Simulation summary

Within r2SCAN, Rh on the Co site (site 2 of 3) in Y2FeCo3Si4 [P-4m2] (substituted fraction x = 1/12) is found to have a density of electronic states g(E) within roughly 0.4 eV on either side of the Fermi level of 0.493 states/eV per atom.